Simulation summary

At the r²SCAN+rVV10 level, the (001) surface of FeCo4Ni4 [I4/mmm] (5.2 Å film) shows a net magnetic moment μ of 1.5 μB/atom.
According to r2SCAN, Na substituting for Sr in SrY2O4 [Cmcm] (25% Na) has a unit-cell edge length a of 3.363 Å, a unit-cell edge length b of 11.19 Å, a c-axis lattice parameter of 11.01 Å, an average bond length at the dopant site (6 nearest neighbors) of 2.642 Å and a lattice volume change on a per-atom basis of -0.493 %.
According to r2SCAN, Y6Ga2SeS11 [No. 8] (remark: doubtful) has a conduction-band effective mass of 0.67 m₀.
According to r²SCAN+rVV10, the (11-20) surface of Ge3Si2C [P3m1] (7.3 Å film) (remark: doubtful: it includes the strain energy of another functional's geometry) has a surface energy γ of 0.8 J/m^2.
At the optPBE-vdW level, the (11-20) surface of ZnSiO3 [R3m] (7.8 Å film) shows a valence band maximum below the vacuum level of 7.3 eV.
According to r2SCAN, a neutral Rh vacancy (site 2 of 4) in Mg3LaRh8 [No. 8] (simulation box of 36 atoms) (remark: doubtful: the result may have an error that comes from the set-up or the analysis) has a mean outward relaxation of the nearest neighbours around the defect of -0.080 Å.
At the MACE-MPA-0 (machine-learned potential) level, Co2WSi2 [No. 139] shows a lowest q = 0 optical phonon frequency ν_opt (minus sign if imaginary) of 67.53 cm^-1.
At the PBEsol level, Mn2CuCoSe4 [No. 111] (remark: doubtful) shows a ΔH_mix relative to Cu3CoSe4 (P-43m) and Mn3CoSe4 (P-43m) of -70.24 meV/atom.